{"compound": "CuAl5S8", "space_group": "F-43m", "system": "(110) surface, ending in S (out of AlS2) over AlS (out of AlS2) and CuAl3S4, from the bulk band edges", "method": "DFT-r2SCAN", "E_vac − E_CBM [eV]": 4.03}
{"compound": "monoclinic ZrO2", "space_group": "P21/c", "system": "O vacancy, site 4e at 0.43 0.17 0.66, in the growth that favours it most", "method": "r²SCAN with HSE06 band edges", "remark": "further charges may be stable", "energy of formation for net charge +2 with the electron chemical potential at the VBM [eV]": -6.52, "energy of formation for net charge +1 with the electron chemical potential at the VBM [eV]": -2.97, "energy of formation for net charge 0 with the electron chemical potential at the VBM [eV]": 1.11}
{"compound": "double perovskite La2LiSbO6(011) surface", "system": "top layer a half layer of Li, then O, from the bulk band edges", "method": "DFT-r2SCAN", "ionization potential [eV]": 5.45}
{"compound": "SiTeS(100) surface", "space_group": "P21/c", "system": "top layer Te, then S, from the bulk band edges", "method": "r²SCAN+rVV10", "ionization potential [eV]": 5.75}
{"compound": "Tl2Rb3I5", "space_group": "C2/m", "system": "thallium interstitial (Tl_i)", "method": "r²SCAN+rVV10 with HSE06 band edges", "N_unpaired (q = +1)": 0.00, "N_unpaired (q = 0)": 1, "N_unpaired (q = -1)": 0.00}
{"compound": "SrCrF4", "space_group": "I4/mcm", "system": "(100) surface, ending in 2 F over SrCr, from the bulk band edges", "method": "r²SCAN+U", "E_vac − E_CBM [eV]": 2.28}
{"compound": "Al4Ba(001) surface", "space_group": "I4/mmm", "system": "top layer Ba, then Al and, on the other side, top layer Al, then 2 Al", "method": "DFT-r2SCAN", "average surface energy [J m⁻²]": 1.07, "isotropic part of the mean tensile surface stress [N/m]": 0.5}
{"compound": "skutterudite Ge3Ir2S3", "system": "selenium substituting for sulfur (SeS), site 18f at 0.05 0.6 0.1, in the growth that favours it most", "method": "r²SCAN with HSE06 band edges", "energy of formation for net charge 0 with the electron chemical potential at the VBM [eV]": 0.10, "energy of formation for net charge -2 with the electron chemical potential at the VBM [eV]": 3.29}
{"compound": "GaLaOS2", "space_group": "Pbcm", "system": "magnesium substituting for gallium (MgGa), in the growth that favours it most", "method": "r²SCAN with HSE06 band edges", "remark": "further charges may be stable", "midgap formation energy [eV]": 0.08}
{"compound": "Nb2Co21B6", "space_group": "Fm-3m", "system": "(110) surface, ending in Co over 4 Co and, on the other side, ending in Nb2Co7B2 over Co", "method": "DFT-r2SCAN", "average surface energy [J m⁻²]": 2.85, "isotropic part of the mean tensile surface stress [N/m]": 2.2}
{"compound": "WZnO3F2", "space_group": "Cmcm", "system": "vanadium substituting for zinc, in the growth that favours it most", "method": "r²SCAN with HSE06 band edges", "remark": "further charges may be stable", "energy of formation for net charge +3 with the electron chemical potential at the VBM [eV]": -8.12, "energy of formation for net charge +2 with the electron chemical potential at the VBM [eV]": -6.34, "energy of formation for net charge +1 with the electron chemical potential at the VBM [eV]": -3.60, "energy of formation for net charge 0 with the electron chemical potential at the VBM [eV]": 0.31}
{"compound": "benitoite-type BaSi4O9", "system": "interstitial hydrogen (H_i)", "method": "DD-RSH-CAM", "E(-/+) - E_VBM [eV]": 6.03, "E_CBM - E(-/+) [eV]": 2.47}
{"compound": "BeCu2GeS4", "space_group": "I-42m", "system": "beryllium–copper anti-site defect pair, charge: 0", "method": "DFT-r2SCAN", "total energy change on exchanging the positions of two nearby atoms [eV]": 0.14}
{"compound": "cubic Sc2O3", "space_group": "Ia-3", "system": "nitrogen-aluminum pair (NO–AlSc)", "method": "DFT-HSE06", "remark": "Al_Sc–N_O(+5) can rearrange into a lower defect; the host may rearrange around Al_Sc–N_O(+5); shallow levels aren't counted", "maximum stable defect charge q [e]": 5}
{"compound": "L12 YPd3", "space_group": "Pm-3m", "system": "(111) surface, ending in YPd3 over YPd3", "method": "DFT-r2SCAN", "workfunction [eV]": 4.00}
{"compound": "RhMg4La(101) surface", "space_group": "Pmma", "system": "top layer a half layer of Mg, then La", "method": "DFT-r2SCAN", "E_surf [J m⁻²]": 0.89}